Computed values

Chevrel phase LiMo6Se8 (R-3) by r2SCAN -> density 6.43 g/cm³, energy above competing phases 25 meV/atom, cohesive energy 4.40 eV/atom, states at Fermi level 0.59 per eV per atom